Simulation summary

Compound & Symmetry & System & Functional & Remark & Result \\
\hline
Nb & Im-3m & Pb substituting for Nb, 1 in 32 & GGA-PBEsol & doubtful & energy of substitution 0.2 eV \\
trigonal Al1 Bi1 S3 & P3m1 & isolated sheet, 2 layers thick & r²SCAN+D4 & doubtful & conduction band minimum below the vacuum level 3.3 eV \\
Sn3Si & I-42d & - & rev-vdW-DF2 & doubtful: it includes the strain energy of another functional's geometry & ΔEf 0.1 eV atom⁻¹ \\
rhombohedral Al2 Ga3 N5 & R3m & neutral Al vacancy defect (Vac_Al) (site 2 of 2), periodic cell with 40 atoms & r²SCAN & - & largest local spin magnetic moment μ_spin 0.544 Bohr magnetons \\
Li2GaAlO4 & C2/m & (010) surface, 7.2 Å film & PBEsol+D3(BJ) & - & ionization energy 5.9 eV \\
hexagonal In1 Te1 & P63/mmc & isolated sheet, 2 layers thick & PBE+D3(BJ) & - & cleaving energy 0.3 J/m² \\
cubic Ag1 Cs2 F6 Ga1 & Fm-3m & - & WC & - & ΔEf -2.4 eV atom⁻¹ \\
Pt4Bi3Sb5 & R3 & - & PET-OMat-S (machine-learned potential) & - & bulk modulus B0 92 GPa \\